Relaxed structures from a DFT study of the gas-phase protolysis Pt(MeCp)(CH3)3 + (CH3)3CNH2 → Pt((CH3)3CNH)(MeCp)(CH3)2 + CH4

They can include metastable forms and fragments. Learned potentials proposed many of the starting structures.

A free molecule (12 C, 23 H, 1 N and 1 Pt atoms, singlet), relaxed in ωB97X-D3(BJ):
37
pbc="F F F"
Pt -0.248 0.313 0.943
C 0.407 2.106 0.227
H -0.092 2.313 -0.731
H 0.159 2.903 0.946
H 1.494 2.107 0.062
C 0.971 0.726 2.537
H 0.444 1.376 3.252
H 1.896 1.228 2.222
H 1.232 -0.229 3.014
C 1.029 -0.034 -2.201
H 1.604 0.903 -2.136
H 1.142 -0.434 -3.222
H -0.033 0.209 -2.046
C 1.515 -1.051 -1.155
C 0.728 -2.358 -1.31
H 0.894 -2.802 -2.305
H -0.351 -2.189 -1.198
H 1.046 -3.08 -0.541
C 3.003 -1.347 -1.404
H 3.164 -1.758 -2.413
H 3.376 -2.073 -0.665
H 3.604 -0.426 -1.315
N 1.425 -0.593 0.243
H 2.186 0.062 0.388
C -2.918 1.9 -0.353
H -2.552 1.861 -1.39
H -4.019 1.941 -0.382
H -2.555 2.831 0.107
C -2.465 0.701 0.424
C -2.139 -0.574 -0.108
H -2.193 -0.851 -1.16
C -1.817 -1.453 0.992
H -1.52 -2.498 0.909
C -1.929 -0.72 2.187
H -1.729 -1.094 3.191
C -2.278 0.637 1.846
H -2.476 1.447 2.547
